Calculated properties

r2SCAN gives Fr1 Sc1 Se2 in R-3m a hole eff. mass (directional harmonic avg.) of 0.435 m_e.
r2SCAN predicts that Au1 Rb1 S2 in P4/mbm (remark: doubtful) has a hole eff. mass (directional harmonic avg.) of 0.999 m_e.
TASK predicts that GaAl3As2PSb in Pm has a hole eff. mass (directional harmonic avg.) of 0.277 m_e.
r2SCAN predicts that C4 Hf2 Sn1 Ti1 in P3m1 (remark: doubtful) has a hole eff. mass (directional harmonic avg.) of 0.491 m_e.